Computed values

Formula	Space group	System	Functional	Result
δ3-MoN	-	-	HSE06	near-Fermi-level density of states (DOS, window half-width ≈ 0.4 eV) 0.265 states/eV per atom
Nb2Ni	Fmmm, no. 69	Fmm2 order	optB86b-vdW	near-Fermi-level density of states (DOS, window half-width ≈ 0.4 eV) 0.878 states/eV per atom
Ti5W3C2N2	C2, no. 5	-	PBEsol	near-Fermi-level density of states (DOS, window half-width ≈ 0.4 eV) 0.618 states/eV per atom
AgAlSe2	Cm, no. 8	-	r2SCAN	near-Fermi-level density of states (DOS, window half-width ≈ 0.4 eV) 0.116 states/eV per atom; energy relative to the ordered I-42d structure 181.5 meV/atom